A Cl atom (in Cl3Ti; bonded to Ti, and to Si of the surface; one of 2 alike) of reacted TiCl4 (split into Cl3Ti (on Ge and Si) and Cl (on Si)) on bare Si0.5Ge0.5(100), with buckled dimers (p(2×2)) (coverage 0.82 per nm²) was studied in r²SCAN+rVV10 (remark: one random arrangement of the alloy; other products may be lower), where its d(Cl–Ti) equals 2.50 Å, its bond length between adsorbate Cl and surface Si equals 2.21 Å and its vertical position with respect to the top non-H surface atom prior to adsorption equals 1.3 Å. Within r²SCAN+rVV10, a Cl atom (bonded to Ti, and to Zr of the surface; one of 2 alike) of intact adsorbed TiCl4 on hydroxylated monoclinic ZrO2 (-111) facet with 4.5 μ-OH groups per nm² (adsorbate coverage of 0.75 per nm²) (remark: a bond of the surface opens) is found to have a d(Cl–Ti) of 2.49 Å, a bond length between adsorbate Cl and surface Zr of 2.72 Å and a vertical position with respect to the top non-H surface atom prior to adsorption of 0.7 Å. A Cl atom (in ClHOTi; bonded to Ti) of the adsorbed product of the step (O)2TiCl2* + H2O → (O)2TiCl(OH)* + HCl (earlier: TiCl4 binds at O-H and loses Cl as HCl, then the grafted group loses Cl as HCl to another O-H) on hydroxylated anatase TiO2(001), with 4.7 terminal OH per nm² (coverage 0.78 per nm²) was studied in r²SCAN+rVV10 (remark: the real surface's full reconstruction is left out; the product may have lower forms), where its d(Cl–Ti) equals 2.23 Å and its vertical position with respect to the top non-H surface atom prior to adsorption equals 2.6 Å.